crystal & space group & system & theory & remark & result \\
\hline
MoCa$_2$O$_5$ & C2, no. 5 & substitutional Cd impurity at the Ca site (CdCa), site fraction 1/8 & r²SCAN & - & theoretical width of the largest electronic gap close to E$_F$ 3.144 eV; theoretical ε(lowest unoccupied) − ε(highest occupied) 3.144 eV \\
reidite (ZrSiO4) & I41/a & C substituting for O, 1 in 16 & r2SCAN+rVV10 & - & total magnetization of the cell 2 μB; maximum atom-resolved spin moment 0.932 μB \\
AgCo$_2$Rh & P3m1, no. 156 & substitutional Ni impurity at the Co site (NiCo) (next to 9 Co and 3 Rh), site fraction 1/18 & r2SCAN+rVV10 & doubtful: it includes the strain energy of another functional's geometry & substitutional energy 0.01 eV \\
Ni2InGa2 & - & (10-10) film, about 11 Å thick (on the ordered crystal's own axes), with Al for the outermost Ga & MVS & - & electronic DOS in a window of about ±0.2 eV centered on the Fermi energy 0.437 states/eV per atom \\
Ag2Ga2STe3 & C2 & neutral Ag vacancy, 32-atom cell, from the pure elements & r2SCAN+D3(BJ)-ATM & - & E$_f$ 0.76 eV \\
1T-NbSe$_2$ & - & - & r²SCAN & - & electronic DOS in a window of about ±0.4 eV centered on the Fermi energy 0.524 states/eV per atom \\
MoMgO$_4$ & C2/c, no. 15 & substitutional F impurity at the O site (FO) (2-fold site), site fraction 1/24 & rVV10 & - & total magnetization of the cell 1 μB; maximum atom-resolved spin moment 0.476 μB \\
Sr2UCu2S5 & C2/m & - & r²SCAN & - & maximum atom-resolved spin moment 2.081 μB \\
CoLa$_2$MgC & P4/mmm, no. 123 & neutral missing La atom (VLa), calculated in a cell of 30 atoms & r²SCAN & - & electronic DOS in a window of about ±0.4 eV centered on the Fermi energy 0.660 states/eV per atom \\
PdCoGe$_2$Si$_2$ & R3m, no. 160 & - & HSE & - & electronic DOS in a window of about ±0.2 eV centered on the Fermi energy 0.174 states/eV per atom \\
AlCuAg$_2$ (110) surface & P4mm, no. 99 & thickness t = 8.5 Å & HSE & - & work function Φ 4.35 eV \\
Zr4InTe8 & R-3m & - & r²SCAN & - & length of lattice vector a 8.052 Å; c 23.87 Å \\
CaCu2O4 & Pmna & Zn substituting for Cu, 1 in 8 & HSE & - & theoretical width of the largest electronic gap close to E$_F$ 1.629 eV; theoretical ε(lowest unoccupied) − ε(highest occupied) 1.629 eV; total magnetization of the cell 1 μB; maximum atom-resolved spin moment 0.283 μB \\
AlTi$_2$O$_5$ & Cmcm, no. 63 & - & PBEsol+DMFT & - & max. long-lived d moment (PM state) 0.222 μB; largest instantaneous d-shell magnetic moment 1.254 μB; quasiparticle mass enhancement factor m*/m$_b$ 1.484 \\
CaFAt & - & substitutional Sb impurity at the Ca site (SbCa) in a sheet, site fraction 1/8 & GGA-PBEsol & doubtful & ionization energy 4.48 eV \\
FeScSi & - & film with its surfaces parallel to the (100) planes, ~10 Å thick, indexed on the ordered crystal's axes, outermost Fe replaced by Mn & r²SCAN & doubtful: the cell isn't fully relaxed & net magnetization 0.73 μ_B/atom \\